[r2SCAN+SOC] Ba₂MgPtO₆ (Fm3̄m), zinc dopant on a magnesium site, site fraction 1/4: N(E) within ~0.4 eV of EF = 0.553 states/eV per atom
[LDA] YGaI (P-3m1): N(E) within ~0.2 eV of EF = 0.244 states/eV per atom
[HSE06] Rh₂Ge, (100) thin film, about 11 Å thick, with gold in place of the outermost rhodium: calculated VBM–CBM gap = 0.00 eV
[r²SCAN] Nb₄Cr₂RuPd (Pm): N(E) within ~0.4 eV of EF = 0.754 states/eV per atom, spin polarisation of the electronic states near the Fermi level = -0.52 %, max. atomic spin moment ms = 2.258 μB
[PBEsol] Ba₂CdZnO₂S₂ (P3m1): frequency of the lowest Γ-point optical mode (negative values denote imaginary frequencies) = 48.92 1/cm
[HISS] MgVN₂ (101̄0) surface (R3̄m), 6.7 Å slab (remark: doubtful: this k-mesh is coarse for a metal): electron affinity χ = 3.77 eV
[PBEsol] GdPdAl, (101̄0) thin film, about 12 Å thick, with scandium in place of the outermost gadolinium: nearest-neighbor distance averaged over all atoms = 2.681 Å, geometric thickness (center to center of the outermost atoms) = 10.40 Å, substituent–host NN distance in the slab = 2.596 Å
[r²SCAN] TaWRu6 (P4/mmm), neutral B interstitial, 32-atom cell, from the pure elements: defect formation energy = -1.26 eV
[MGGAC] Al₂V₂O₇ (0 0 1) surface (C2/c), 14.5 Å slab: max. atomic spin moment ms = 1.087 μB
[PBEsol] LaAuAsH (112̄0) surface (P3m1), 10.8 Å slab: ionization energy = 4.09 eV
[PBEsol] Ir₃CoSi₂ (1 1 0) surface (Pmc2₁), 6.9 Å slab: N(E) within ~0.2 eV of EF = 0.797 states/eV per atom, spin polarisation of the electronic states near the Fermi level = -17.13 %, max. atomic spin moment ms = 1.101 μB
[optB88-vdW] SrMg₂Zn₂ (1 0 0) surface (I4/mmm), 6.6 Å slab: E_vac − EF = 3.35 eV
[r2SCAN+rVV10+SOC] LaRuZn (101̄0) surface (P6̄2m), 18.0 Å slab: N(E) within ~0.2 eV of EF = 0.478 states/eV per atom
[r²SCAN] SrPd₄Si (Pmma), yttrium dopant on a strontium site, site fraction 1/4: N(E) within ~0.4 eV of EF = 0.316 states/eV per atom
[HSE06] RbBrCl₂ (P6₃/mmc), selenium dopant on a bromine site, site fraction 1/8: calculated gap between the highest occupied and lowest unoccupied levels = 1.575 eV, total magnetization of the cell = 1 μB, max. atomic spin moment ms = 0.534 μB
[PBEsol] CdHg4SeS4 (P1): energy relative to the composition-weighted average of CdHg₄Se₅ and CdHg₄S₅ in their I4̄ forms = 2.583 meV per atom
[sX-LDA] C₃NH₅Br, iodine dopant on a bromine site in a sheet, dopant: I, 16.7% (remark: doubtful: the cell isn't fully relaxed): calculated maximum gap around the Fermi energy = 4.382 eV, calculated gap between the highest occupied and lowest unoccupied levels = 4.382 eV
[r²SCAN] MnRh₂Ga (P4/mmm): lattice constant a = 4.248 Å, lattice constant c = 3.034 Å
[HSE06] Ti5Pd3 (P4/mmm), (110) surface, 6.1 Å film: N(E) within ~0.2 eV of EF = 0.631 states/eV per atom
[HSE06] TiCo₂Al₃ (P4/mmm): calculated VBM–CBM gap = 0.00 eV
[N12] Sr₅Zn₆ (C2/m), gallium dopant on a zinc site (site 3 of 3), site fraction 1/18: N(E) within ~0.4 eV of EF = 0.818 states/eV per atom
[HSE06] chalcopyrite ZnSnAs2 (I-42d), Mn substituting for Zn, 1 in 8: substitutional energy = 0.03 eV
[HSE06] BaPbFeNbO₆ (F4̄3m): volume = 13.0 Å3/atom
[MACE-MPA-0 (machine-learned potential)] Cr₂NbMoN₄ (P3m1) (remark: without LO-TO splitting): highest Γ-point phonon frequency = 569 1/cm
[r²SCAN] Hf₂PdSi₂ (1 0 0) surface (C2/m), 13.4 Å slab: N(E) within ~0.2 eV of EF = 0.451 states/eV per atom
[LDA] Mo2Ru3Co3 (P-6m2), neutral Mo vacancy (site 1 of 2), 24-atom cell, from the pure elements (remark: doubtful: it includes the strain energy of another functional's geometry): defect formation energy = 4.45 eV
[MS-PBEl] hexagonal La₂O₃ (remark: doubtful): reciprocal of the direction-averaged inverse hole effective mass = 1.849 m0
[r2SCAN+D3(BJ)-ATM] BaCuAsS₄ (I4̄), neutral sulfur self-interstitial, 28-atom host supercell: calculated maximum gap around the Fermi energy = 1.301 eV, calculated gap between the highest occupied and lowest unoccupied levels = 1.301 eV
[sX-LDA] NaBH4 (P42/nmc), (110) surface, 9.0 Å film: calculated VBM–CBM gap = 6.86 eV
[r²SCAN] Ca2PdRh3Ge2P2 (C2): heat of formation = -0.93 eV atom⁻¹
[r²SCAN] MgAgGaSe₃ (Cm), iodine dopant on a selenium site (next to 1 Ag, 2 Ga and 1 Mg), dopant: I, 16.7%: lattice constant a = 13.72 Å, lattice constant b = 4.557 Å, lattice constant c = 5.734 Å, average nearest-neighbor distance at the 4-coordinate dopant site = 2.917 Å, ΔV/V (per-atom volumes) = 6.754 %
[PBEsol] hexagonal delafossite ScCuO₂, lanthanum dopant on a scandium site, site fraction 1/8 (remark: doubtful: two programs disagree under PBEsol): substitutional energy = 1.48 eV